Simulation summary

r2SCAN+rVV10 gives a C atom (bonded to H, C and 2 Co, and to Al of the surface) of intact adsorbed dicobalt hexacarbonyl tert-butylacetylene on clean α-Al₂O₃(0001) surface (adsorbate coverage of 0.73 per nm²) (remark: a bond of the surface opens) a bond length C-H of 1.10 Å, a bond length C-C of 1.36 Å, a shortest bond length C-Co of 1.96 Å, a longest bond length C-Co of 2.02 Å, a bond length C-Al (to the surface) of 2.16 Å and a height above the adsorbate-free surface's top heavy atom of 2.5 Å. r2SCAN+rVV10 predicts that a C atom (in C8H23OSb2Si2; bonded to 3 H and C) of the adsorbed product of the step O-Sb(OEt)2* + Sb(SiMe3)3 → O-Sb(OEt)(Sb(SiMe3)2)* + SiMe3(OEt) (earlier: Sb(OEt)3 binds at O-H and loses OEt as EtOH) on α-cristobalite SiO₂(101) slab with single (Q3) silanols at a coverage of 4.9 nm⁻² (adsorbate coverage of 0.61 per nm²) (remark: the product may have lower forms) has a bond length C-H of 1.09 Å, a bond length C-C of 1.51 Å and a height above the adsorbate-free surface's top heavy atom of 1.4 Å.